DFT results

At the DFT (r2SCAN) level, HgZrO3 (space group Pnma) shows an electronic permittivity by r2SCAN of 5.92.
At the DFT (r2SCAN) level, tetragonal Li<sub>2</sub>Hg<sub>3</sub>Cd<sub>6</sub>SnTe<sub>4</sub>Se<sub>8</sub> (space group P-4, No. 81) shows an electronic permittivity by r2SCAN of 7.70.
According to DFT (r2SCAN), rhombohedral Ca<sub>3</sub>CuGa<sub>2</sub>P<sub>3</sub>S (space group R3m, No. 160) has an electronic permittivity by r2SCAN of 9.17.
At the DFT (r2SCAN) level, monoclinic rubidium thulium sulfide RbTm<sub>5</sub>S<sub>8</sub> (space group C2/m, No. 12) shows an electronic permittivity by r2SCAN of 4.99.
At the DFT (r2SCAN) level, orthorhombic Cu<sub>3</sub>PSe<sub>2</sub>S<sub>2</sub> (space group Pmn2<sub>1</sub>, No. 31) shows an electronic permittivity by r2SCAN of 9.94.
According to DFT (r2SCAN), hexagonal lanthanum tantalum sulfide La<sub>3</sub>TaS<sub>7</sub> (space group P6<sub>3</sub>, No. 173) has an electronic permittivity by r2SCAN of 6.70.
According to DFT (r2SCAN), orthorhombic Ba<sub>2</sub>LuH<sub>3</sub>O<sub>2</sub> (space group Cccm, No. 66) has an electronic permittivity by r2SCAN of 4.10.
According to DFT (r2SCAN), tetragonal Pb<sub>2</sub>BeSi<sub>2</sub>O<sub>7</sub> (space group P-42<sub>1</sub>m, No. 113) has an electronic permittivity by r2SCAN of 3.83.
At the DFT (r2SCAN) level, hexagonal Rb<sub>2</sub>Si<sub>4</sub>O<sub>9</sub> (space group P6<sub>3</sub>/m, No. 176) shows an electronic permittivity by r2SCAN of 2.69.
At the DFT (r2SCAN) level, monoclinic Cd<sub>7</sub>Zn<sub>2</sub>(OH)Se<sub>2</sub>S<sub>6</sub>Cl (space group P2<sub>1</sub>/m, No. 11) shows an electronic permittivity by r2SCAN of 5.24.
At the DFT (r2SCAN) level, rhombohedral ordered Cd<sub>0.75</sub>Zn<sub>0.25</sub>O (space group R32, No. 155) shows an electronic permittivity by r2SCAN of 4.77.
According to DFT (r2SCAN), cubic ordered Mg<sub>0.25</sub>Hg<sub>0.75</sub>S (space group P-43m, No. 215) has an electronic permittivity by r2SCAN of 7.18.
At the DFT (r2SCAN) level, cubic ordered MgSe<sub>0.75</sub>S<sub>0.25</sub> (space group Pm-3m, No. 221) shows an electronic permittivity by r2SCAN of 5.53.
According to DFT (r2SCAN), rhombohedral strontium beryllium thorium fluoride Sr<sub>6</sub>BeTh<sub>6</sub>F<sub>30</sub> (space group R-3, No. 148) has an electronic permittivity by r2SCAN of 3.30.
According to DFT (r2SCAN), trigonal (N<sub>2</sub>O)(PF<sub>5</sub>)<sub>7</sub> (space group P3m1, No. 156) has an electronic permittivity by r2SCAN of 1.79.
According to DFT (r2SCAN), Mg2Sn3O8 (space group R-3m) has an electronic permittivity by r2SCAN of 3.58.